Computed values

Within vdW-DF-cx, a (010) film of Sr2Zn3O5 (about 8 Å thick (on the ordered crystal's own axes)) is found to have an ionization potential of 4.24 eV.

Within PBEsol, ordered Hg0.4Zn0.6Te(010) (Cm) (t_film = 8.8 Å) is found to have an ionization potential of 5.08 eV.

Within PBEsol, the (100) surface of Cs2GeCl4Br2 (I4/mmm) (11.1 Å film) is found to have an ionization potential of 6.63 eV.

KSrRhH6(110) (F-43m) (t_film = 5.4 Å) was studied in LDA, where its ionization potential equals 4.87 eV.

Within HSE06, ordered AlP0.5As0.5(11-20) (R-3m) (t_film = 3.6 Å) is found to have an ionization potential of 5.01 eV.

Within LDA, a 2D sheet of ordered MoSe0.5Te1.5 (P2/m) (4 ML) is found to have an ionization potential of 5.05 eV.

The (100) surface of KLiS (P4/nmm) (4.3 Å film) was studied in TM, where its ionization potential equals 3.11 eV.

The (100) surface of Fr2AsOF5 (I4mm) (9.5 Å film) was studied in SCAN, where its ionization potential equals 6.03 eV.

Within r2SCAN+D3(BJ)-ATM, a 2D sheet of zirconium trisulfide (ZrS3) (P2_1/m) (1 layer thick) is found to have an ionization potential of 6.30 eV.

Within LDA, ordered Zr0.5Ti0.5O2(110) (I4_1md) (t_film = 9.4 Å) is found to have an ionization potential of 7.69 eV.

Within r2SCAN+D4+SOC, ordered Mg0.5Cd0.5Te(010) (C2/m) (t_film = 8.4 Å) is found to have an ionization potential of 5.02 eV.

GaAlS3(010) (Pnma) (t_film = 3.6 Å) was studied in r²SCAN, where its ionization potential equals 6.84 eV.

K3LaBr6(11-20) (R-3) (t_film = 12.4 Å) was studied in r²SCAN, where its ionization potential equals 6.34 eV.

The (010) surface of Pb4SnSTe4 (Cm) (4.6 Å film) was studied in r²SCAN, where its ionization potential equals 4.85 eV.

Within r2SCAN+D3(BJ), Ga2BAs3(100) (I-4m2) (t_film = 3.8 Å) is found to have an ionization potential of 4.99 eV.

BeZn3Se4(100) (I-42m) (t_film = 11.0 Å) was studied in PBEsol, where its ionization potential equals 5.98 eV.